First-principles data

a-In-Zn-O (cation ratio In:Zn = 1:2), O atom (bonded to 1 In and 3 Zn; 3.41 Å from the defect) at interstitial H (charge +1; as a hydroxyl; nearest metals Zn at 2.3 Å, In at 2.6 Å, In at 2.8 Å, In at 2.9 Å and Zn at 3.2 Å) | r²SCAN (remark: not checked against measurements; a learned potential made the glass; without the cell's charged background, about 0.2 eV higher per unit of positive charge; with the core hole its sign may differ) | initial-state O 1s core-level binding energy shift relative to the O average in the defect-free film: 0.45 eV | initial-state ΔBE(O 1s) vs. the same atom without the defect: 0.03 eV
PtAl [P2₁3], vacant Al site | r²SCAN | point-defect relaxation volume from a 216-site supercell calculation: -5.0 Å^3 | shortest vacancy–Pt distance: 2.58 angstrom
hydroxylated m-ZrO₂(1̄11), bridging OH coverage 4.5 nm⁻², reaction [C6H6N]* + Hf(NMe2)4 → NMe2* + [C6H6N]Hf(NMe2)3* (Hf(NMe2)4 = tetrakis(dimethylamido)hafnium) at a full inhibitor layer of aniline (bound by aniline + OH* → C6H6N* + H2O; 2.3 per nm²), supercell area of 1.33 nm² | optB88-vdW//r2SCAN+rVV10 (remark: not checked against measurements; from a constrained structure, not a true saddle; the top may be a constrained point on the way into the layer) | E_TS − E(separated reactants): -0.70 eV
HCOOH(a) → HCO(a) + OH(a) on Rh(111) precovered with 9.9 × 10¹⁴ CO/cm², A = 1.01 nm² | harmonic transition-state theory on rev-vdW-DF2 (remark: this method missed its lab check on clean surfaces' barriers; the barrier may be too high, as the path starts above the reactants' lowest state) | log10 of the forward rate coefficient in s⁻¹ at 200 °C: -3.0 | log10 of the forward rate coefficient in s⁻¹ at 300 °C: -0.4 | log10 of the forward rate coefficient in s⁻¹ at 400 °C: 1.4 | log10 of the backward rate constant in site⁻¹ s⁻¹ at 300 °C and unit coverages: 6.8 | log10(reaction probability per collision from the gas) at 300 °C, site blocking by the layer ignored: -10.1
a-Ga-Zn-O (cation ratio Ga:Zn = 2:1), O atom (neighbours Ga at 1.84 Å (which has 4 O), Ga at 1.84 Å (4 O), Zn at 2.05 Å (4 O); 2.13 Å from the defect) at an O vacancy (charge +2; the missing O was bonded to 1 Ga and 2 Zn; nearest metals Ga at 1.9 Å, Zn at 2.9 Å, Ga at 2.9 Å, Zn at 3.0 Å and Zn at 3.1 Å) | r²SCAN (remark: not checked against measurements; a learned potential made the glass; without the cell's charged background, about 0.2 eV higher per unit of positive charge; with the core hole its sign may differ) | initial-state O 1s core-level binding energy shift relative to the O average in the defect-free film: 0.28 eV | initial-state ΔBE(O 1s) vs. the same atom without the defect: -0.48 eV
acid dissociation [Si(C₂O₄)₂(H₂O)₂] ⇌ [Si(C₂O₄)₂(OH)(H₂O)]⁻ + H⁺ in water, ligand, in any protonation state: oxalate | ωB97M-V/C-PCM//B3LYP-D4 with no outer waters and a literature proton hydration energy (remark: the same calculation in ωB97M-V/SMD missed its lab check) | pK_a at 25 °C: -12.3
amorphous InGaZnO4, O atom (of those within 4 Å) whose 1s level changes most at an O vacancy (charge +2) | LAK ΔSCF on r2SCAN geometries (remark: not checked against measurements; a learned potential made the glass; some sites include a lasting rearrangement of the glass) | 1σ of the O 1s CLS (N = 64 sites): 0.39 eV
CaPtGe2 [Immm], r2SCAN structure, axes a < b < c | LAK + Boltzmann transport with a constant mean free path (remark: the same calculation in r2SCAN missed its lab check; a component's sign depends on the scattering that is assumed; so anisotropic that a polycrystal's value can lie far from the mean) | ordinary low-field Hall coefficient R_H for B ∥ a at 295 K (negative for electrons): -3.30 ×10⁻¹⁰ m³/C | low-field ordinary Hall constant at 295 K for a field applied along the b direction (positive if hole-like): 1.59 ×10⁻¹⁰ m³/C | normal Hall coefficient at 295 K in a weak magnetic field parallel to c (negative for n-type conduction): -0.277 ×10⁻¹⁰ m³/C | orientation-averaged normal Hall coefficient at 295 K (low field, negative for n-type conduction): -0.661 ×10⁻¹⁰ m³/C
W(110) with 3.5×10¹⁴ cm⁻² Cl adsorbed on the terrace, etch step *WCl3 + *Cl → WCl4(g) (the W is an adatom, and takes Cl from the terrace), cell area 1.13 nm² | r2SCAN+rVV10 (remark: not checked against measurements; a higher saddle may lie on the way; the open-shell product is less sure) | highest overall barrier between any state and a later state, with the desorption step counted: 6.06 eV
gaseous CrOBr, name: bromooxochromium | PBE0-D3(BJ)//ωB97X-D3(BJ) (remark: not checked against measurements) | vertical ionization energy: 9.31 eV | E(neutral) − E(anion) with both at the neutral equilibrium geometry: 1.79 eV | AEA: 2.01 eV | vertical detachment energy of the anion: 2.23 eV
a-SiO₂ surface with OH coverage of 4.1 nm⁻², etch step (*O)3SiF + HF(g) + iPrOH(g) → (*O)2SiF2 + *OH + CH3(CH(CH3)(OH))(g) (HF breaking the Si-O back bond, with iPrOH as the proton's relay), central Si with r(Si–F) = 1.58 Å and r(Si–O) = 1.60, 1.61, 1.63 Å before reaction, scissile bond 1.61 Å, A_cell = 1.45 nm² | r2SCAN+rVV10 (remark: not checked against measurements; one patch of a glass that a learned potential made; one site of one small amorphous model; the reference surface relaxed to a lower form; the surface is metastable, as it has a lower form) | co-adsorption energy of the two reactant molecules (negative if bound): -1.39 eV | ΔE (separated reactants → separated products): -1.36 eV | energy change on forming the adsorbed products from the separated reactants: -2.07 eV | desorption energy E_des of the volatile product: 0.71 eV
bare TiN(100) versus amorphous SiO2 with 4.1 OH per nm², initial uptake of RuO4 after the inhibitor isopropanol (100 Pa; a full layer wherever it stays), precursor at 10 Pa | transition-state theory on rev-vdW-DF2//r2SCAN+rVV10 (no better than guessing on published processes) (remark: this method missed its lab check on sticking probabilities; first steps on ideal surfaces, not a film's selectivity; one patch of a glass that a learned potential made; the limits are for a further step that takes 1 s or no time; the slab has a lower form; this approach missed its lab check on selectivity; uptake on SiO2 is rough; uptake on TiN(100) is rough) | lower-bound estimate of the decadic logarithm of the uptake-rate ratio of TiN(100) to SiO₂ at 150 °C: 12.2 | lower-bound estimate of the decadic logarithm of the uptake-rate ratio of TiN(100) to SiO₂ at 250 °C: 10.7 | lower-bound estimate of the decadic logarithm of the uptake-rate ratio of TiN(100) to SiO₂ at 350 °C: 9.6 | log10(r_TiN(100)/r_SiO₂) upper bound (150 °C): 24.7 | log10(r_TiN(100)/r_SiO₂) upper bound (250 °C): 23.1 | log10(r_TiN(100)/r_SiO₂) upper bound (350 °C): 21.9